r2SCAN run on RhTi3S6 (R-3) (remark: metallic, and in good metals electrons carry most of the heat) finished: K/G = 1.47, speed of sound (longitudinal) = 6.28 km/s, shear-wave speed c_s = 3.75 km/s, average acoustic velocity = 4.15 km/s, Debye temperature = 478 K, minimum lattice thermal conductivity κ_min = 1.1 W/mK
r2SCAN run on Np(P2S6)2 (I41/a) finished: K/G = 3.51, speed of sound (longitudinal) = 3.26 km/s, shear-wave speed c_s = 1.48 km/s, average acoustic velocity = 1.67 km/s, Debye temperature = 170 K, minimum lattice thermal conductivity κ_min = 0.40 W/mK
r2SCAN run on CuZn2(PO4)2 (P-1) finished: K/G = 2.13, speed of sound (longitudinal) = 5.97 km/s, shear-wave speed c_s = 3.21 km/s, average acoustic velocity = 3.58 km/s, Debye temperature = 479 K, minimum lattice thermal conductivity κ_min = 1.4 W/mK
r2SCAN run on Y6CrGe2S14 (P1) finished: K/G = 2.22, speed of sound (longitudinal) = 5.06 km/s, shear-wave speed c_s = 2.69 km/s, average acoustic velocity = 3.00 km/s, Debye temperature = 323 K, minimum lattice thermal conductivity κ_min = 0.76 W/mK
r2SCAN run on Na3IrH6 (Pnma) finished: K/G = 1.68, speed of sound (longitudinal) = 3.84 km/s, shear-wave speed c_s = 2.21 km/s, average acoustic velocity = 2.46 km/s, Debye temperature = 324 K, minimum lattice thermal conductivity κ_min = 0.90 W/mK
r2SCAN run on BaCaNi3Ge2 (Pmma) (remark: metallic, and in good metals electrons carry most of the heat) finished: K/G = 1.83, speed of sound (longitudinal) = 4.34 km/s, shear-wave speed c_s = 2.44 km/s, average acoustic velocity = 2.72 km/s, Debye temperature = 298 K, minimum lattice thermal conductivity κ_min = 0.70 W/mK
r2SCAN+U run on trirutile CoTa2O6 finished: K/G = 2.27, speed of sound (longitudinal) = 6.28 km/s, shear-wave speed c_s = 3.31 km/s, average acoustic velocity = 3.70 km/s, Debye temperature = 488 K, minimum lattice thermal conductivity κ_min = 1.4 W/mK
r2SCAN run on ZrPd6Au5 (Cmmm) (remark: metallic, and in good metals electrons carry most of the heat) finished: K/G = 3.48, speed of sound (longitudinal) = 4.02 km/s, shear-wave speed c_s = 1.83 km/s, average acoustic velocity = 2.06 km/s, Debye temperature = 242 K, minimum lattice thermal conductivity κ_min = 0.66 W/mK
r2SCAN run on LaBiSnO6 (P-31c) finished: K/G = 2.51, speed of sound (longitudinal) = 5.33 km/s, shear-wave speed c_s = 2.72 km/s, average acoustic velocity = 3.05 km/s, Debye temperature = 368 K, minimum lattice thermal conductivity κ_min = 0.98 W/mK
r2SCAN run on Bi4MgO8 (P1) finished: K/G = 2.34, speed of sound (longitudinal) = 3.66 km/s, shear-wave speed c_s = 1.91 km/s, average acoustic velocity = 2.14 km/s, Debye temperature = 255 K, minimum lattice thermal conductivity κ_min = 0.67 W/mK
r2SCAN run on Sc6CrSb2 (P-62m) (remark: metallic, and in good metals electrons carry most of the heat) finished: K/G = 1.47, speed of sound (longitudinal) = 5.39 km/s, shear-wave speed c_s = 3.22 km/s, average acoustic velocity = 3.56 km/s, Debye temperature = 373 K, minimum lattice thermal conductivity κ_min = 0.81 W/mK
r2SCAN run on BiBO3 (Pna21) finished: K/G = 1.32, speed of sound (longitudinal) = 3.23 km/s, shear-wave speed c_s = 1.98 km/s, average acoustic velocity = 2.19 km/s, Debye temperature = 279 K, minimum lattice thermal conductivity κ_min = 0.74 W/mK
r2SCAN run on Er2Sn2O7 pyrochlore finished: K/G = 1.82, speed of sound (longitudinal) = 6.36 km/s, shear-wave speed c_s = 3.58 km/s, average acoustic velocity = 3.99 km/s, Debye temperature = 511 K, minimum lattice thermal conductivity κ_min = 1.4 W/mK
r2SCAN run on Cs2TlZn3F12 (R-3m) (remark: metallic, and in good metals electrons carry most of the heat) finished: K/G = 2.03, speed of sound (longitudinal) = 4.08 km/s, shear-wave speed c_s = 2.22 km/s, average acoustic velocity = 2.48 km/s, Debye temperature = 291 K, minimum lattice thermal conductivity κ_min = 0.74 W/mK
r2SCAN+rVV10 run on MnN4H8Cl2 (C2/m) finished: K/G = 1.98, speed of sound (longitudinal) = 4.71 km/s, shear-wave speed c_s = 2.58 km/s, average acoustic velocity = 2.88 km/s, Debye temperature = 403 K, minimum lattice thermal conductivity κ_min = 1.2 W/mK
r2SCAN run on V5Zn2C3 (R-3m) (remark: metallic, and in good metals electrons carry most of the heat) finished: K/G = 1.47, speed of sound (longitudinal) = 7.56 km/s, shear-wave speed c_s = 4.51 km/s, average acoustic velocity = 5.00 km/s, Debye temperature = 663 K, minimum lattice thermal conductivity κ_min = 1.8 W/mK
r2SCAN run on Sc3CoAl (C2/m) (remark: metallic, and in good metals electrons carry most of the heat) finished: K/G = 2.10, speed of sound (longitudinal) = 5.59 km/s, shear-wave speed c_s = 3.01 km/s, average acoustic velocity = 3.36 km/s, Debye temperature = 374 K, minimum lattice thermal conductivity κ_min = 0.90 W/mK
r2SCAN run on Gd2Ge2O7 (Fd-3m) finished: K/G = 1.81, speed of sound (longitudinal) = 6.94 km/s, shear-wave speed c_s = 3.92 km/s, average acoustic velocity = 4.36 km/s, Debye temperature = 577 K, minimum lattice thermal conductivity κ_min = 1.6 W/mK
r2SCAN run on Sc4RuIr (P4/mmm) (remark: metallic, and in good metals electrons carry most of the heat) finished: K/G = 2.09, speed of sound (longitudinal) = 4.47 km/s, shear-wave speed c_s = 2.41 km/s, average acoustic velocity = 2.69 km/s, Debye temperature = 294 K, minimum lattice thermal conductivity κ_min = 0.70 W/mK
r2SCAN+rVV10 run on MnCr2Te6 (C2/m) (remark: metallic, and in good metals electrons carry most of the heat) finished: K/G = 2.32, speed of sound (longitudinal) = 2.96 km/s, shear-wave speed c_s = 1.55 km/s, average acoustic velocity = 1.73 km/s, Debye temperature = 174 K, minimum lattice thermal conductivity κ_min = 0.38 W/mK
r2SCAN run on Ba2SrAg2 (P4/mbm) (remark: metallic, and in good metals electrons carry most of the heat) finished: K/G = 2.08, speed of sound (longitudinal) = 2.61 km/s, shear-wave speed c_s = 1.41 km/s, average acoustic velocity = 1.58 km/s, Debye temperature = 139 K, minimum lattice thermal conductivity κ_min = 0.27 W/mK
r2SCAN run on Sr2RuCuN (P4/mmm) (remark: metallic, and in good metals electrons carry most of the heat) finished: K/G = 1.88, speed of sound (longitudinal) = 4.74 km/s, shear-wave speed c_s = 2.65 km/s, average acoustic velocity = 2.95 km/s, Debye temperature = 315 K, minimum lattice thermal conductivity κ_min = 0.72 W/mK
r2SCAN+rVV10 run on CuInCr4Te8 (F-43m) (remark: metallic, and in good metals electrons carry most of the heat) finished: K/G = 2.30, speed of sound (longitudinal) = 3.85 km/s, shear-wave speed c_s = 2.02 km/s, average acoustic velocity = 2.26 km/s, Debye temperature = 225 K, minimum lattice thermal conductivity κ_min = 0.49 W/mK
r2SCAN run on Mo3FePtN (P213) (remark: metallic, and in good metals electrons carry most of the heat) finished: K/G = 2.52, speed of sound (longitudinal) = 6.02 km/s, shear-wave speed c_s = 3.07 km/s, average acoustic velocity = 3.44 km/s, Debye temperature = 435 K, minimum lattice thermal conductivity κ_min = 1.2 W/mK